DFT results

zincblende GaSb, Cu interstitial defect, charge +1 by PBEsol (remark: the host's gap nearly or wholly closes in this functional) → force constant k of the Cu–Ga stretch (3 nearest Ga atoms) 1.7 eV/Å², force constant k of the Cu–Sb stretch (3 nearest Sb atoms) 2.8 eV/Å²